Calculated properties

HSE06-D3(BJ)//r2SCAN+rVV10 gives H2 adsorbed on amorphous SiO2 with 4.1 OH per nm², carrying the product of O-H* + Ru(dmpd)2 → O-Ru(dmpd)* + Hdmpd (supercell area of 1.45 nm²) (remark: not checked against measurements; one patch of a glass that a learned potential made; the precursor's own reaction is doubtful; the slab has a lower form) a molecular adsorption energy (negative if bound) of -0.58 eV. optB88-vdW//r2SCAN+rVV10 gives bis(cyclopentadienyl)ruthenium adsorbed on a full inhibitor layer of pyridine (bound by pyridine → pyridine*; 2.5 per nm²) on bare Ru(0001) (1.57 nm² cell) (remark: not checked against measurements) a molecular adsorption energy (negative if bound) of -0.86 eV. RPBE//r2SCAN+rVV10 predicts that butylsilane adsorbed on bare TiN(100) slab (supercell area of 1.16 nm²) (remark: not checked against measurements) has a molecular adsorption energy (negative if bound) of 0.53 eV. r2SCAN+rVV10 predicts that SiH3(NSi2H6) adsorbed on a full inhibitor layer of (dimethylamino)trimethylsilane (bound by SiMe3(NMe2) → SiC5H14N* + ½ H2; 2.0 per nm²) on bare W(110) (1.48 nm² cell) (remark: not checked against measurements; the inhibitors move aside, over an unknown barrier) has a molecular adsorption energy (negative if bound) of -2.94 eV. HSE06-D3(BJ)//r2SCAN+rVV10 gives tetrakis(dimethylamido)hafnium adsorbed on a full inhibitor layer of acetylacetone (enol) (bound by Hacac + OH* → C5H7O2* + H2O; 3.6 per nm²), less one molecule per cell, on a-Al2O3 with an OH site density of 7.2 sites/nm² (supercell area of 1.11 nm²) (remark: not checked against measurements; one patch of a glass that a learned potential made; the slab has a lower form) a molecular adsorption energy (negative if bound) of -0.78 eV. optB88-vdW//r2SCAN+rVV10 predicts that H2 adsorbed on amorphous Si3N4 with 4.3 NH2 and 4.3 NH per nm², carrying the product of N-H* + WF6 → N-WF5* + HF (1.16 nm² cell) (remark: not checked against measurements; one patch of a glass that a learned potential made; the precursor's own reaction is doubtful; the slab has a lower form) has a molecular adsorption energy (negative if bound) of -0.12 eV. rev-vdW-DF2//r2SCAN+rVV10 gives bis(ethylcyclopentadienyl)ruthenium adsorbed on a full inhibitor layer of aniline (bound by aniline + OH* → C6H6N* + H2O; 4.2 per nm²) on amorphous HfO2 with 6.7 OH per nm² (1.19 nm² cell) (remark: not checked against measurements; one patch of a glass that a learned potential made) a molecular adsorption energy (negative if bound) of -0.68 eV.